Crystal & Space group & Method & Distance to the next valence band [eV] \\
\hline
TlKTeO$_{3}$ & P$\bar{3}$ & DFT (r2SCAN) & 0.46 \\
La2PH3 & P-3m1 & DFT (r2SCAN) & 0.32 \\
Zn$_{2}$RbCsAs$_{2}$ & P$\bar{3}$m1 & r²SCAN+rVV10 & 0.00 \\
CdB$_{2}$O$_{6}$H$_{4}$ & C2/c & DFT (r2SCAN) & 0.13 \\
Zn$_{3}$CaRb$_{4}$F$_{12}$ & Im$\bar{3}$m & DFT (r2SCAN) & 0.33 \\
SnScAuS$_{3}$ & Pnma & DFT (r2SCAN) & 0.02 \\
Ga$_{6}$CaTe$_{10}$ & C2 & r²SCAN+rVV10 & 0.12 \\
In$_{4}$BiAgS$_{8}$ & R3m & DFT (r2SCAN) & 0.28 \\